| crystal | space group | case | theory | remark | result |
|---|---|---|---|---|---|
| CaSn3Se2S2 | No. 123 | (001) plane strained biaxially by +1% | PET-OMAD-S (machine-learned potential) | - | strain energy Es 2.049 meV/atom; mean in-plane stress σ∥ (positive = tensile) 1.290 GPa |
| W3AlC2 | No. 194 | (0001) plane strained biaxially by +0.75% | MACE-MPA-0 (machine-learned potential) | - | strain energy Es 1.587 meV/atom; mean in-plane stress σ∥ (positive = tensile) 2.737 GPa |
| Y2Ni2BiSb | No. 160 | (0001) plane strained biaxially by -1.5% | PBEsol | - | strain energy Es 5.469 meV/atom; mean in-plane stress σ∥ (positive = tensile) -2.778 GPa |
| Mn2ZrTiO6 | R3 | -0.75% biaxial strain in the (0001) plane | LAK | doubtful: it includes the strain energy of another functional's geometry | strain energy Es 12.27 meV/atom |
| Tl6SiGeF14 | No. 65 | (100) plane strained biaxially by +2.4% | PBEsol | - | strain energy Es 2.716 meV/atom; mean in-plane stress σ∥ (positive = tensile) 1.294 GPa |
| FeMoSi2 | No. 4 | sheared by +4.5% between the [010] and [100] axes | MACE-MPA-0 (machine-learned potential) | - | strain energy Es 7.022 meV/atom; shear stress τ 3.812 GPa |
| CdZnO2 | P-4m2 | +1.5% shear strain between [110] and [001] | WC | - | strain energy Es 0.259 meV/atom; shear stress τ 0.460 GPa |
| ordered Ta0.5Nb0.5N | No. 187 | under uniaxial strain of +3.6% in the [1-100] direction, other dimensions fixed | MACE-MPA-0 (machine-learned potential) | - | strain energy Es 28.50 meV/atom; uniaxial stress (+ tensile, − compressive) 22.53 GPa |
| Sr2ZrSnO6 | I4/m | +1.6% uniaxial strain along [001], other dimensions held | rigid-ion Morse (force field) | - | strain energy Es 3.498 meV/atom; uniaxial stress (+ tensile, − compressive) 4.926 GPa |
| Sc2GaAlS6 | No. 146 | uniaxial [0001] strain of +1% | PBEsol | - | strain energy Es 0.552 meV/atom; uniaxial stress (+ tensile, − compressive) 0.916 GPa |
| Ba2TiSnO6 | No. 38 | uniaxial [001] strain of +1% | rigid-ion Morse (force field) | doubtful | strain energy Es 0.971 meV/atom; uniaxial stress (+ tensile, − compressive) 2.292 GPa |
| MgScGaO4 | No. 160 | uniaxial [0001] strain of +0.5% | PBEsol | - | strain energy Es 0.117 meV/atom; uniaxial stress (+ tensile, − compressive) 0.852 GPa |